compound  symmetry  case  functional  remark  result
monoclinic Mg2LaYNi4Ga4  C2/m, no. 12  -  vdW-DF3-opt2  -  cell volume per atom 17 Å3/atom
monoclinic Ge2SnTe4  C2/m, no. 12  -  DFT-PBEsol  -  lattice constant a 15.90 Å; cell length b 4.024 Å; unit cell dimension c 7.069 Å; density 6.335 g/cc; mean nearest-neighbour distance 2.896 Å; conventional unit cell angle β 116.1 deg
tetragonal CsKPdBr4  I-4m2, no. 119  -  rSCAN  doubtful: it includes the strain energy of another functional's geometry  formation energy from the elements -1.4 eV atom⁻¹
tetragonal Pt2CuZn  I4/mmm, no. 139  -  DFT (r2SCAN)  -  lattice constant a 3.974 Å; unit cell dimension c 6.987 Å; density 15.63 g/cc; mean nearest-neighbour distance 2.646 Å
tetragonal Hf2Zr2CN3  P4mm, no. 99  -  vdW-DF3-opt2  -  cell volume per atom 12 Å3/atom
orthorhombic YHfB4  Immm, no. 71  -  MS2  -  electronic density of states near the Fermi level (within about 0.2 eV) 0.199 states/eV per atom
hexagonal LiCaAs  P63/mmc, no. 194  -  DFT (r2SCAN)  -  formation energy from the elements -1.2 eV atom⁻¹
Ca4TeSeF4  Cmmm  +1% biaxial strain in the (001) plane  DFT-PBEsol  -  cell volume per atom 18 Å3/atom